With r2SCAN meta-GGA, we obtain for an O atom (bonded to 1 In, 1 Ga and 1 Zn; 3.12 Å from the defect) at an O vacancy holding one H (charge +1; as H on metal; the missing O was bonded to 3 In and 1 Zn; nearest metals Zn at 2.1 Å, In at 2.1 Å, In at 2.6 Å, In at 2.8 Å and Ga at 3.0 Å) in InGaZnO₄ with an amorphous structure (remark: not checked against measurements; a learned potential made the glass; the structure isn't a minimum in HSE06; without the cell's charged background, about 0.2 eV higher per unit of positive charge; with the core hole its sign may differ) an initial-state O 1s binding energy relative to the average for oxygen in the defect-free film of -0.23 eV and an initial-state ΔBE(O 1s) vs. the same atom without the defect of 0.16 eV.
Calculations on the bond scission of adsorbed CH₃ that gives CH₂* and H* on iridium (111) with harmonic transition-state theory on r2SCAN+rVV10//rev-vdW-DF2 (remark: the same calculation in rev-vdW-DF2 missed its lab check on barriers) yield a decadic logarithm of the forward rate coefficient in s⁻¹ at 200 °C of 10.5, a decadic logarithm of the forward rate coefficient in s⁻¹ at 300 °C of 10.7, a decadic logarithm of the forward rate coefficient in s⁻¹ at 400 °C of 10.9 and a log₁₀(k_−1/s⁻¹), reverse step, per site with θ = 1 for each reacting adsorbate, T = 300 °C of 9.1.
With r2SCAN+rVV10, we obtain for Ti(OMe)4 adsorbed on bare Si(100), with buckled dimers (p(2×2)) (molecular adsorption, coverage 0.85 nm⁻²) (remark: this method missed its lab check; counts from the monomer, though the vapour can be largely dimers) an E_ads (negative for stable adsorption) of -2.82 eV.
With r2SCAN+rVV10, we obtain for an AbA BcB-stacked MoS₂ bilayer at 0° twist (out-of-plane pressure of 0.5 GPa, stacking labeled bottom to top, anions in uppercase) (remark: not checked against measurements) a bottom-to-top interlayer electron transfer Δn of 1.98 ×10¹² cm⁻².
With HISS, we obtain for an In vacancy near the interface of a-Al₂O₃ on In₂O₃(001) in the bixbyite (Ia-3) structure (3.7 Å from interface 1, on the bixbyite In₂O₃ side) (remark: one site in one model; shallow levels aren't counted) a lowest-energy charge state when the Fermi level lies at the valence band edge of bixbyite In₂O₃ of 1 e and a stable defect charge at E_F − E_VBM = E_g in bixbyite In₂O₃ of -3 e.
Calculations on the reaction [C6H5N]H* + WF6 → [C6H5N]WF5* + HF at a full inhibitor layer of aniline (bound by aniline → C6H6N* + ½ H2; 4.5 per nm²), less one molecule per cell, on TiN (100), bare (1.78 nm² surface unit cell, gas-phase pressure of 10 Pa) with transition-state theory on r2SCAN+rVV10 (remark: not checked against measurements; from a constrained structure, not a true saddle; the adsorbed precursor is ionized, so this holds only at about one per cell; the top may be a constrained point on the way into the layer; with estimated vibrations) yield a base-10 logarithm of the Arrhenius A factor for reaction from the adsorbed precursor state in s⁻¹ at 400 °C of 12.2 and a common logarithm of the forward reaction rate coefficient (per second, from the adsorbed state) at 400 °C of 8.2.
With transition-state theory on CCSD(T)//ωB97M-V, we obtain for the gas-phase reaction WBr4 + H2 → WHBr3 + HBr (remark: not checked against measurements; oxidative addition wasn't searched) a log10 of the pseudo-first-order rate coefficient (s⁻¹) at 200 °C under 100 Pa of the co-reactant of -8.2, a log10 of the pseudo-first-order rate coefficient (s⁻¹) at 300 °C under 100 Pa of the co-reactant of -5.9 and a log10 of the pseudo-first-order rate coefficient (s⁻¹) at 400 °C under 100 Pa of the co-reactant of -4.2.
With DFT (PBEsol), we obtain for O at the coincidence interface of Cu(111) with Si-terminated 3C-SiC(111) (one solute atom per 0.72 nm², matched at 13:9 surface cells, rotated by 13.9°, SiC strained by -1.4% and -1.4%) (remark: the same calculation in r2SCAN missed its lab check; an idealized interface, with no sites tried inside the SiC; the conductor would break within itself first; includes a transfer of charge that parted faces wouldn't have) a Rice-Wang embrittlement energy per solute atom, signed negative for embrittlers and positive for cohesion enhancers, solute ending up on the SiC fracture surface of -2.15 eV.
With r2SCAN meta-GGA, we obtain for a Li substitutional on Zr (Li_{Zr}) in baddeleyite (ZrO₂) (in the q = -3 charge state) (remark: such values missed their lab check) a defect-induced change in the 1s binding energy of one oxygen atom 3.6 Å from the center of the defect (initial-state model, relative to the perfect crystal) of -0.49 eV and a defect-induced change in the 1s binding energy of one oxygen atom 3.7 Å from the center of the defect (initial-state model, relative to the perfect crystal) of -0.43 eV.
With r2SCAN-D4//PBE0-D3(BJ), we obtain for the gas-phase reaction [BH2(OEt)]2 → 2 BH2(OEt) (remark: not checked against measurements) an enthalpy of dissociation at 298 K of 50.6 kJ mol⁻¹.
With PBEsol + Boltzmann transport with a constant mean free path, we obtain for Li₂BaMg₂Ge₂ (R3̄m) (r²SCAN geometry) (remark: not checked against measurements) an orbital magnetoresistance with the field perpendicular to the current (three-axis average, field × mean free path = 100 T nm) of 2.3 %, an orbital magnetoresistance with the field perpendicular to the current (three-axis average, field × mean free path = 1000 T nm) of 98 %, an orbital contribution to the longitudinal magnetoresistance at Bλ = 100 T nm, averaged over x, y and z of 0.74 % and an orbital contribution to the longitudinal magnetoresistance at Bλ = 1000 T nm, averaged over x, y and z of 19 %.
With DFT (PBEsol), we obtain for interstitial O (Oᵢ) in Cu₃Al (Pmmn) (with b the longer of the a and b axes) (remark: not checked against measurements) a formation energy above that of the most favorable O site, at the Cu-rich extreme where the formation energy of a native defect falls to zero of 0.00 eV, a formation energy above that of the most favorable O site, at the Al-rich extreme where the formation energy of a native defect falls to zero of 0.06 eV and a relative formation energy of O (most stable site = 0) at chemical potentials midway between the two limits of 0.00 eV.